DFT results

gaseous AsH, name: arsenic monohydride
functional: binary-encounter-Bethe (BEB) theory on Hartree-Fock orbitals with an ωB97M-V threshold
remark: not checked against measurements
total electron-impact ionization cross section at 70 eV: 4.68 Å²
total electron-impact ionization cross section at 100 eV: 4.22 Å²
total electron-impact ionization cross section at 200 eV: 3.01 Å²
total electron-impact ionization cross section at 500 eV: 1.63 Å²
total electron-impact ionization cross section at 1000 eV: 0.955 Å²

gaseous TeCl(OMe), name: chloro(methoxo)tellurium
functional: binary-encounter-Bethe (BEB) theory on Hartree-Fock orbitals with an ωB97M-V threshold
remark: not checked against measurements
total electron-impact ionization cross section at 70 eV: 11.9 Å²
total electron-impact ionization cross section at 100 eV: 11.4 Å²
total electron-impact ionization cross section at 200 eV: 8.90 Å²
total electron-impact ionization cross section at 500 eV: 5.15 Å²
total electron-impact ionization cross section at 1000 eV: 3.10 Å²

gaseous Co(OH)2, name: dihydroxocobalt
functional: binary-encounter-Bethe (BEB) theory on Hartree-Fock orbitals with an ωB97M-V threshold
remark: not checked against measurements; Hartree-Fock's electronic state may differ from DFT's
total electron-impact ionization cross section at 70 eV: 6.38 Å²
total electron-impact ionization cross section at 100 eV: 6.65 Å²
total electron-impact ionization cross section at 200 eV: 5.98 Å²
total electron-impact ionization cross section at 500 eV: 3.97 Å²
total electron-impact ionization cross section at 1000 eV: 2.55 Å²

gaseous HfCl3, name: hafnium trichloride
functional: binary-encounter-Bethe (BEB) theory on Hartree-Fock orbitals with an ωB97M-V threshold
remark: not checked against measurements; Hartree-Fock's electronic state may differ from DFT's
total electron-impact ionization cross section at 70 eV: 13.0 Å²
total electron-impact ionization cross section at 100 eV: 12.5 Å²
total electron-impact ionization cross section at 200 eV: 9.69 Å²
total electron-impact ionization cross section at 500 eV: 5.59 Å²
total electron-impact ionization cross section at 1000 eV: 3.36 Å²

gaseous GeH2(NMe2)2, name: bis(dimethylamino)germane
functional: binary-encounter-Bethe (BEB) theory on Hartree-Fock orbitals with an ωB97M-V threshold
remark: not checked against measurements
total electron-impact ionization cross section at 70 eV: 19.4 Å²
total electron-impact ionization cross section at 100 eV: 18.9 Å²
total electron-impact ionization cross section at 200 eV: 14.9 Å²
total electron-impact ionization cross section at 500 eV: 8.68 Å²
total electron-impact ionization cross section at 1000 eV: 5.24 Å²

gaseous PdH, name: palladium monohydride
functional: binary-encounter-Bethe (BEB) theory on Hartree-Fock orbitals with an ωB97M-V threshold
remark: not checked against measurements; Hartree-Fock's electronic state may differ from DFT's
total electron-impact ionization cross section at 70 eV: 6.22 Å²
total electron-impact ionization cross section at 100 eV: 6.12 Å²
total electron-impact ionization cross section at 200 eV: 5.07 Å²
total electron-impact ionization cross section at 500 eV: 3.12 Å²
total electron-impact ionization cross section at 1000 eV: 1.94 Å²

gaseous BMe3(NCMe), name: (acetonitrile)trimethylboron
functional: binary-encounter-Bethe (BEB) theory on Hartree-Fock orbitals with an ωB97M-V threshold
remark: not checked against measurements
total electron-impact ionization cross section at 70 eV: 17.9 Å²
total electron-impact ionization cross section at 100 eV: 17.3 Å²
total electron-impact ionization cross section at 200 eV: 13.6 Å²
total electron-impact ionization cross section at 500 eV: 7.92 Å²
total electron-impact ionization cross section at 1000 eV: 4.79 Å²

gaseous chd, name: 1,3-cyclohexadiene
functional: binary-encounter-Bethe (BEB) theory on Hartree-Fock orbitals with an ωB97M-V threshold
remark: not checked against measurements
total electron-impact ionization cross section at 70 eV: 13.9 Å²
total electron-impact ionization cross section at 100 eV: 13.5 Å²
total electron-impact ionization cross section at 200 eV: 10.6 Å²
total electron-impact ionization cross section at 500 eV: 6.22 Å²
total electron-impact ionization cross section at 1000 eV: 3.76 Å²

gaseous SbH2Et, name: ethyldihydridoantimony
functional: binary-encounter-Bethe (BEB) theory on Hartree-Fock orbitals with an ωB97M-V threshold
remark: not checked against measurements
total electron-impact ionization cross section at 70 eV: 11.0 Å²
total electron-impact ionization cross section at 100 eV: 10.4 Å²
total electron-impact ionization cross section at 200 eV: 7.80 Å²
total electron-impact ionization cross section at 500 eV: 4.40 Å²
total electron-impact ionization cross section at 1000 eV: 2.62 Å²

gaseous RuF(CO), name: carbonylfluororuthenium
functional: binary-encounter-Bethe (BEB) theory on Hartree-Fock orbitals with an ωB97M-V threshold
remark: not checked against measurements; its ionization threshold is unsure; Hartree-Fock's electronic state may differ from DFT's
total electron-impact ionization cross section at 70 eV: 8.29 Å²
total electron-impact ionization cross section at 100 eV: 8.53 Å²
total electron-impact ionization cross section at 200 eV: 7.43 Å²
total electron-impact ionization cross section at 500 eV: 4.72 Å²
total electron-impact ionization cross section at 1000 eV: 2.96 Å²

gaseous TaO, name: tantalum monoxide
functional: binary-encounter-Bethe (BEB) theory on Hartree-Fock orbitals with an ωB97M-V threshold
remark: not checked against measurements; Hartree-Fock's electronic state may differ from DFT's
total electron-impact ionization cross section at 70 eV: 6.59 Å²
total electron-impact ionization cross section at 100 eV: 6.29 Å²
total electron-impact ionization cross section at 200 eV: 4.96 Å²
total electron-impact ionization cross section at 500 eV: 2.94 Å²
total electron-impact ionization cross section at 1000 eV: 1.79 Å²

gaseous Si(NH2)(OMe), name: amido(methoxo)silicon
functional: binary-encounter-Bethe (BEB) theory on Hartree-Fock orbitals with an ωB97M-V threshold
remark: not checked against measurements
total electron-impact ionization cross section at 70 eV: 9.89 Å²
total electron-impact ionization cross section at 100 eV: 9.66 Å²
total electron-impact ionization cross section at 200 eV: 7.71 Å²
total electron-impact ionization cross section at 500 eV: 4.55 Å²
total electron-impact ionization cross section at 1000 eV: 2.76 Å²